{"formula": "P6/mmm ThNi2(10-11) on F-43m SiC(110)", "xc": "r²SCAN+rVV10", "shortest interatomic distance across the interface [Å]": 2.03, "potential step due to the interface dipole [eV]": -1.87}
{"formula": "RuO2 (101) on Bi2MoO6 (110)", "xc": "r²SCAN+rVV10", "shortest interatomic distance across the interface [Å]": 2.04, "potential step due to the interface dipole [eV]": 0.59}
{"formula": "RbNdS2 (0001) on CaP (10-10)", "xc": "r²SCAN+rVV10", "work of separation W_sep [J/m²]": 0.37, "shortest interatomic distance across the interface [Å]": 3.26, "potential step due to the interface dipole [eV]": -0.54}
{"formula": "V (111) on AuSn (0001)", "xc": "r²SCAN+rVV10", "shortest interatomic distance across the interface [Å]": 2.59, "contact potential [eV]": -0.80}
{"formula": "P63/mmc Pt2B(0001) on F-43m TaRuSb(110)", "xc": "r²SCAN+rVV10 with HSE06 band edges", "remark": "this method failed a lab check: a barrier's change between two metals on one substrate", "barrier height ΦBn [eV]": 0.58, "barrier height ΦBp [eV]": 0.67}
{"formula": "KxAg1−xNbO3 (x = 0.5)/CaxPb1−xZrO3 (x = 0.5) heterojunction, strained to K0.5Ag0.5NbO3 (001)", "xc": "a dielectric-dependent hybrid + spin-orbit coupling", "hole barrier from K0.5Ag0.5NbO3 into Ca0.5Pb0.5ZrO3 [eV]": -0.732, "calculated bandgap of K0.5Ag0.5NbO3 [eV]": 2.731, "calculated bandgap of Ca0.5Pb0.5ZrO3 [eV]": 4.289}
{"formula": "TiSi2 (010) [Cmcm] deposited on Mg2Sn (111)", "xc": "r²SCAN+rVV10 with HSE06 band edges", "remark": "this method failed a lab check: a barrier's change between two metals on one substrate", "barrier height ΦBn [eV]": 0.05, "barrier height ΦBp [eV]": -0.01}
{"formula": "Ge–amorphous Mg0.8B0.2O0.8N0.2 interface", "xc": "dielectric-dependent PBE0", "remark": "a learned potential made the glass; this method failed its lab check", "calculated gate dielectric bandgap [eV]": 5.044}
{"formula": "Hf (0001) on TlInTe2 (100)", "xc": "r²SCAN+rVV10", "remark": "this method failed a lab check: work of separation", "work of separation W_sep [J/m²]": 1.99}
{"formula": "Ho (0001) on ZrSe2 (0001)", "xc": "r²SCAN+rVV10", "remark": "this method failed a lab check: work of separation", "work of separation W_sep [J/m²]": 2.12}
{"formula": "CuAl2 (101) deposited on CdCN2 (11-20)", "xc": "r²SCAN+rVV10 with HSE06 band edges", "remark": "this method failed a lab check: a barrier's change between two metals on one substrate", "barrier height ΦBn [eV]": 1.46, "barrier height ΦBp [eV]": 2.14}
{"formula": "P-3m1 CaMg2N2(10-11) on P4/mmm K2PdCl4(001)", "xc": "r²SCAN+rVV10 with HSE06 band edges", "hole barrier from CaMg2N2 into K2PdCl4 [eV]": 2.04, "electron barrier from K2PdCl4 into CaMg2N2 [eV]": 2.30}
{"formula": "Ba on N-terminated diamond (001)", "xc": "r²SCAN with HSE06 band edges", "remark": "this method failed its lab check", "barrier height ΦBn [eV]": 2.56, "barrier height ΦBp [eV]": 2.74}
{"formula": "Zr3AlN (021) on Nb3Sn (100)", "xc": "r²SCAN+rVV10", "work of separation W_sep [J/m²]": 3.57, "shortest interatomic distance across the interface [Å]": 2.58, "contact potential [eV]": 0.41}
{"formula": "R3m MoS2(0001) on I-42d CuBS2(110)", "xc": "r²SCAN+rVV10", "work of separation W_sep [J/m²]": 0.27, "shortest interatomic distance across the interface [Å]": 3.29, "potential step due to the interface dipole [eV]": 0.13}
{"formula": "Pt2Sn3 on AlN(000-1)", "xc": "DFT-r2SCAN", "interfacial energy σ [J/m²]": 1.69}
{"formula": "Au3Nb/amorphous HfO2 stack", "xc": "DFT-r2SCAN", "remark": "a learned potential made the glass", "work function of the separated electrode [eV]": 4.677, "rigid work of separation [J/m²]": 0.827}
{"formula": "BaBiO3 (010) on RuSb2 (110)", "xc": "r²SCAN+rVV10", "work of separation W_sep [J/m²]": 1.66, "shortest interatomic distance across the interface [Å]": 1.92, "potential step due to the interface dipole [eV]": 0.38}
{"formula": "GaN–amorphous Nb0.8Pr0.2O2.3 interface", "xc": "r²SCAN with hybrid band edges", "remark": "a learned potential made the glass; 4f levels left out", "valence band discontinuity (barrier for holes from GaN into Nb0.8Pr0.2O2.3) [eV]": 0.966}
{"formula": "YPd3 (100) on TaNi2 (112)", "xc": "r²SCAN+rVV10", "work of separation W_sep [J/m²]": 4.37, "shortest interatomic distance across the interface [Å]": 2.49, "contact potential [eV]": 1.37}
{"formula": "Fm-3m SrF2(111) on Fm-3m Ir(111)", "xc": "r²SCAN+rVV10", "remark": "an idealized interface; this method failed its lab check", "clamped-ion inverse interface capacitance [m²/F]": 1.3, "clamped-ion EOT penalty [Å]": 0.4}
{"formula": "Pm-3n Nb3Te(111) on Fm-3m HfO2(111)", "xc": "r²SCAN+rVV10", "shortest interatomic distance across the interface [Å]": 2.11, "potential step due to the interface dipole [eV]": 0.09}
{"formula": "Au(001) on Zr-ended SrZrO3(101) (orthorhombic perovskite structure)", "xc": "r²SCAN+rVV10 with HSE06 band edges", "barrier height ΦBn [eV]": 2.38}
{"formula": "Ni2B (101) covered by K (110)", "xc": "r²SCAN+rVV10", "work of separation W_sep [J/m²]": 1.31, "work of adhesion (capped at twice the metal surface energy) [J/m²]": 0.26, "angle of contact [deg]": 0, "interlayer distance at the interface [Å]": 2.31}
{"formula": "Si–amorphous Ta0.6Ga0.4O2.1 interface", "xc": "dielectric-dependent PBE0", "remark": "a learned potential made the glass; this method failed its lab check", "calculated gate dielectric bandgap [eV]": 6.057}
{"formula": "SiO2(amorphous)/HfO2(largely crystalline) with a layer of 50% Li–50% Lu mixed oxide", "xc": "r²SCAN with HSE06's opening", "remark": "a learned potential made the glass", "calculated slab band gap [eV]": 4.875}
{"formula": "InGaAs2 (112) [zincblende (110)] with a cubic CdS (110) overlayer, fit 2", "xc": "r²SCAN+rVV10 with dielectric-dependent hybrid r²SCAN band edges", "remark": "not checked against measurements", "hole barrier from CdS into InGaAs2 [eV]": -1.69, "electron barrier from InGaAs2 into CdS [eV]": 0.33}
{"formula": "ZrIr3 (100) on CaZrO3 (010)", "xc": "r²SCAN+rVV10", "remark": "this method failed a lab check: work of separation", "work of separation W_sep [J/m²]": 2.80}
{"formula": "TaPt2 on diamond (111)", "xc": "r²SCAN with HSE06 band edges", "remark": "this method failed its lab check", "barrier height ΦBn [eV]": 4.15, "barrier height ΦBp [eV]": 1.14}
{"formula": "CuAl (001) deposited on CaMg2As2 (0001)", "xc": "r²SCAN+rVV10 with HSE06 band edges", "remark": "this method failed a lab check: a barrier's change between two metals on one substrate", "barrier height ΦBn [eV]": 1.02, "barrier height ΦBp [eV]": 0.82}
{"formula": "Im-3m Ra(100) on Pca21 ZrO2(100)", "xc": "r²SCAN+rVV10", "remark": "this method failed a lab check: work of separation", "work of separation W_sep [J/m²]": 0.87}
{"formula": "PdGa5 on CdSe(10-10)", "xc": "DFT-r2SCAN", "interfacial energy σ [J/m²]": 0.36}